Computed values

Compound, Symmetry, Case, Functional, Electron affinity [eV]
(11-20)-oriented cesium nickel chloride surface, "P6₃/mmc, #194", "Cl-terminated, with CsNiCl beneath, from the bulk band edges", HSE06, 3.2